DFT results

1. Na3Sb [Cmcm, No. 63], Bi_Sb, under -1.2% of biaxial strain in the (11-20) plane, 1 in 8: DFT (PBEsol) calculated largest energy gap near the Fermi level 0.366 eV, calculated highest occupied to lowest unoccupied eigenvalue gap 0.366 eV [measured: Na3Sb (hexagonal, P63/mmc): band gap 1.1 eV (n-type photocathode)]